[GFN1-xTB (tight binding)] AlIn3Ga6P10 in P1: ΔE_mix vs. Imm2 In₂Ga₃P₅ and Imm2 Al₂Ga₃P₅ = -36.48 meV atom⁻¹